DFT results

| Crystal | Theory | Remark | AR [fΩ m²] | R̄ [%] | Ballistic Landauer conductance per unit area [×10¹⁵ S/m²] |
|---|---|---|---|---|---|
| (11-25) TB in WC-structured WC | LAK + Landauer transport | the same calculation in r2SCAN missed its lab check on pure metals' clean boundaries | 7.23 | 59.2 | 0.08192 |